corundum (alumina), complex of an aluminum-site vacancy and substitutional carbon on the aluminum site (V_{Al}–C_{Al}), charge -1, spin 1/2, about C1 symmetry, nucleus: Al with 6 O at 1.84 to 1.98 Å, 1.87 Å from the atom with the most spin; DD-PBE0 on HSE06 geometries (remark: the isotropic part lacks core polarization); a_iso(²⁷Al): -19.6 MHz; axial part b of the aluminum-27 hyperfine interaction (A∥ = A_iso + 2b): 1.45 MHz